First-principles data

We ran r2SCAN+U on sodium iron osmium oxide (Na2FeOsO6) in #12 and found that its magnetisation is 0.43 T and its spin polarisation at Fermi level is -100 %. When bismuth gallium aluminum oxide (BiGaAl2O6) in #15 is calculated with r2SCAN shifted to the HSE06 gap+SOC, the onset of direct absorption at 1 per μm is 3.65 eV, the calculated onset above band gap is 0.07 eV, the onset of direct absorption at 10 per μm is 3.85 eV, the direct absorption at 589 nm is 0.00 per μm and the efficiency of an ideal solar cell 0.5 μm thick by direct absorption is 0.7 %. We ran r2SCAN on F8 Sb1 Y1 in #11 and found that its gap slope with pressure is 13.5 meV/GPa, its calculated gap slope with log volume is -0.60 eV, its calculated least direct gap slope with log volume is -0.60 eV and its hydrostatic bulk modulus is 44.2 GPa. When intermetallic Fe3RuIr12 in #123 is calculated with r2SCAN, the net moment is 0.00 μB/atom. When intermetallic Nb2Pd3 in #139 is calculated with r2SCAN, the unscreened plasma energy of free electrons is 5.55 eV, the least unscreened plasma energy over polarisations is 4.29 eV, the lowest plasmon is 10.77 eV, the plasmonic quality −ε1/ε2 at 633 nm is 0.62, the sunlight absorbed by an opaque piece is 32 % and the daylight through a 10 nm film is 22 %. We ran HSE06 on cesium mercury cadmium fluoride (Cs2Hg3CdF12) in #166 and found that its sizes of the largest moments within atomic spheres (Hg) is 0.21 μB and its sizes of the largest moments within atomic spheres (F) is 0.14 μB. We ran r2SCAN+rVV10 on BaY2Se4 in Cmcm and found that its mean Bader basin volume (Ba) is 26.8 Å³, its mean Bader basin volume (Y) is 15.3 Å³ and its mean Bader basin volume (Se) is 36.1 Å³. We ran r2SCAN+rVV10 on 151Eu Mössbauer spectroscopy of europium gallium iodide (Eu2GaI) in #11 and found that its mean isomer shift against EuF3 is -9.6 mm/s. When intermetallic Nb2CoRh in #123 is calculated with r2SCAN, the absorption of a small sphere in water (400 to 700 nm) is 11 μm²/μm³ and the absorption of a small sphere in water (700 to 1350 nm) is 4.0 μm²/μm³. When O24 P6 Sb1 V3 in #1 is calculated with r2SCAN, the bulk over shear modulus is 1.33, the longitudinal sound speed is 6.20 km/s, the transverse sound speed is 3.80 km/s, the mean sound speed is 4.20 km/s, the Debye temperature is 534 K and the minimum lattice thermal conductivity is 1.4 W/(m K). We ran r2SCAN on potassium sodium silver fluoride (K2NaAgF6) in #225 and found that its largest spin moment within a sphere is 0.97 μB. We ran r2SCAN on intermetallic HfTaMo in #74 and found that its unscreened plasma energy of free electrons is 4.49 eV, its least unscreened plasma energy over polarisations is 4.11 eV, its lowest plasmon is 20.58 eV, its sunlight absorbed by an opaque piece is 38 %, its daylight through a 10 nm film is 12 % and its width of hyperbolic range is 0.00 eV. When Cl2 O7 Sm2 Ta2 in #12 is calculated with r2SCAN shifted to the HSE06 gap (remark: 4f levels left out), the onset of direct absorption at 1 per μm is 4.81 eV, the calculated onset above band gap is 0.15 eV, the onset of direct absorption at 10 per μm is 5.64 eV, the direct absorption at 589 nm is 0.00 per μm and the efficiency of an ideal solar cell 0.5 μm thick by direct absorption is 0.0 %. We ran r2SCAN on Tb3WO6(BO3) in P63 and found that its electrons per atom (filled shells, O 2p) is 4.9 and its band centre from the valence band top (filled shells, O 2p) is -2.08 eV. When C18H13F3INO2 in #2 is calculated with r2SCAN+rVV10, the mean Bader charge (C) is 0.26 e, the mean Bader charge (H) is 0.06 e, the mean Bader charge (O) is -1.16 e, the mean Bader charge (N) is -1.27 e, the mean Bader charge (I) is 0.17 e and the mean Bader charge (F) is -0.69 e. When scandium selenide (Sc3Se4) in #166 is calculated with r2SCAN+rVV10, the energy of formation is -1.88 eV/atom.